Computed values

Ag1 Cl6 Pt1 (space group C2/c, No. 15) by r²SCAN+rVV10 => Vzz at the Ag nucleus 13.1 ×10²¹ V/m², quadrupole asymmetry parameter for silver 0.04
Ag2 Mg1 Sn1 Te4 (space group I-42m, No. 121) by r²SCAN+rVV10 => Vzz at the Ag nucleus -1.66 ×10²¹ V/m², quadrupole asymmetry parameter for silver 0.00, Vzz at the Mg nucleus 0.34 ×10²¹ V/m², quadrupole asymmetry parameter for magnesium 0.00, magnitude of the Mg quadrupole coupling constant 1.62 MHz, highest Mg NQR frequency 0.485 MHz